Computed values

PBEsol+D3(BJ) predicts that ordered Na1.75Li0.25O (space group P-43m, No. 215) (remark: doubtful: the cell and its end members may not have kept one structure) has an energy of mixing from Li2O and Na2O in the Fm-3m structure of 40.97 meV/atom. GW (G0W0 from PBEsol) predicts that K2BaMo2O8 (space group R-3m, No. 166) has a computed band gap of 6.93 eV.